First-principles data

LaGa2 [P6/mmm, hexagonal] was studied in GGA-PBEsol, where its lowest optical phonon at the zone centre (negative if imaginary) equals 61.56 cm⁻¹.